Calculated properties

| formula | case | functional | remark | log10 of the net rate per site in s⁻¹, ignoring competing reactions (150 °C) | log10 of the net rate per site in s⁻¹, ignoring competing reactions (250 °C) | log10 of the net rate per site in s⁻¹, ignoring competing reactions (350 °C) |
|---|---|---|---|---|---|---|
| dried amorphous SiO2, with strained, exposed Si and 1.4 free OH per nm² | reaction O-H* + HfCl4 → O-HfCl3* + HCl at a full inhibitor layer of aniline (bound by aniline → C6H6N* + H*; 1.4 per nm²), less one molecule per cell,, 1.45 nm² cell, gas at 10 Pa | transition-state theory on HSE06-D3(BJ)//r2SCAN+rVV10 | not checked against measurements; one patch of a glass that a learned potential made; the slab has a lower form; with estimated vibrations | -1.5 | 1.2 | 1.4 |